Computed values

Compound & System & Method & d$_{min}$(O_ads-Ni_surf) [angstrom] & Largest adsorption-induced change in C-O bond length [angstrom] & Largest adsorption-induced change in O-H bond length [angstrom] & Largest adsorption-induced change in C-H bond length [angstrom] \\
\hline
MeOH adsorbed on bare Ni(100) & coverage 1.04 per nm², intact & r²SCAN+rVV10 & 2.12 & 0.034 & 0.013 & -0.006 \\